DFT results

[PBEsol+DMFT] cubic Al₂CNb₃ (space group P4₁32): highest long-lived on-site d-electron moment in the paramagnetic (PM) phase = 0.038 Bohr magnetons, maximum short-time (τ = 0) d-shell moment = 1.695 Bohr magnetons
[PBEsol+DMFT] Fe4SeS5 (space group C2): highest long-lived on-site d-electron moment in the paramagnetic (PM) phase = 0.247 Bohr magnetons, maximum short-time (τ = 0) d-shell moment = 1.632 Bohr magnetons, mass enhancement m*/m = 1.363
[PBEsol+DMFT] trigonal MoS₃TeV (space group P3m1), Sb on the Mo site (Sb_Mo) (3-fold site), sublattice concentration 1/6: highest long-lived on-site d-electron moment in the paramagnetic (PM) phase = 0.703 Bohr magnetons, maximum short-time (τ = 0) d-shell moment = 1.955 Bohr magnetons
[PBEsol+DMFT] orthorhombic Ge₂NiPr (space group Cmcm), (001) slab, film thickness 4.2 Å: highest long-lived on-site d-electron moment in the paramagnetic (PM) phase = 0.091 Bohr magnetons, maximum short-time (τ = 0) d-shell moment = 1.005 Bohr magnetons, mass enhancement m*/m = 1.136
[PBEsol+DMFT] CaMnFeGe2 (space group I-4m2): highest long-lived on-site d-electron moment in the paramagnetic (PM) phase = 2.897 Bohr magnetons, maximum short-time (τ = 0) d-shell moment = 3.218 Bohr magnetons
[PBEsol+DMFT] tetragonal P₂ScTi₂Zr (space group I4mm), (100) slab, film thickness 5.5 Å: highest long-lived on-site d-electron moment in the paramagnetic (PM) phase = 0.595 Bohr magnetons, maximum short-time (τ = 0) d-shell moment = 1.734 Bohr magnetons, mass enhancement m*/m = 1.258
[PBEsol+DMFT] trigonal N₅NbTa₂V₂ (space group P3m1): highest long-lived on-site d-electron moment in the paramagnetic (PM) phase = 0.085 Bohr magnetons, maximum short-time (τ = 0) d-shell moment = 1.684 Bohr magnetons
[PBEsol+DMFT] 4H-niobium diselenide (space group P-6m2): highest long-lived on-site d-electron moment in the paramagnetic (PM) phase = 0.281 Bohr magnetons, maximum short-time (τ = 0) d-shell moment = 1.714 Bohr magnetons